Computed values

## GeSb2SeTe3, neutral missing Ge atom (VGe) in a sheet, 28-atom cell, chemical potentials of the pure elements
WC results
remark: doubtful: it includes the strain energy of another functional's geometry
E_f: 1.55 eV

## Zr2CN in P-3m1, no. 164, neutral missing C atom (VC) (site 1 of 2), 36-atom cell, chemical potentials of the pure elements
SCAN results
remark: doubtful: it includes the strain energy of another functional's geometry
E_f: 1.70 eV